DFT results

Ba$_{2}$SrSn$_{3}$O$_{9}$ (P4/mmm), biaxial ε$_{∥}$ = -3%, (001) plane / rigid-ion Morse (force field) / strain energy E$_{s}$ 26.32 meV atom⁻¹ / average in-plane stress (σ$_{xx}$ + σ$_{yy}$)/2 (tensile > 0) -10.78 GPa
RbNbS$_{3}$ (Amm2) / GGA-PBEsol / softest optical mode frequency at q = 0 (negative if unstable) 80.44 cm^-1
kesterite Cu$_{2}$ZnSnSe$_{4}$ (I-4), -4.5% [001] uniaxial strain, lateral dimensions fixed / GGA-PBE / mean NN distance 2.431 Å / minimum first-shell distance around Cu 2.399 Å / longest center-to-vertex distance in the Cu coordination polyhedron 2.404 Å
K2TaBiO6 (P4/mmm), at 10 GPa / GGA-PBE / lattice parameter a 4.039 Å / unit-cell edge length c 8.080 Å / calculated density 7.106 g/cc / mean NN distance 2.161 Å / mean Bi-site bond distance (CN = 6) 2.043 Å